Calculated properties

Formula & Space group & Functional & Δa/a_0 in percent at a ΔV/V_0 of 1% & Percent change in lattice parameter c per 1% change in volume \\
\hline
tetragonal ordered BaZr0.75Ti0.25O3 & P4/mmm, No. 123 & r²SCAN & 0.33 & 0.33 \\